First-principles data

ScSF [P4/nmm, no. 129] / mBJ / m<sub>e</sub>*: 0.60 m_e
CaCoAuSi<sub>2</sub> [I-4m2, no. 119] / HSE / total magnetic moment per atom: 0.39 μB per atom
ZrTiTe<sub>2</sub> [P-6m2, no. 187], 1:1 superlattice / PET-MAD-S 1.6 (machine-learned potential) / G<sub>Hill</sub>: 56.88 GPa / Young's modulus E in the Hill approximation: 141.5 GPa / C11: 134.3 GPa / C12: 54.20 GPa / C13: 67.96 GPa / C33: 198.5 GPa
Y<sub>2</sub>Ni<sub>2</sub>Au [Cmmm, no. 65] / r²SCAN / mean atomic volume: 19.0 Å³/atom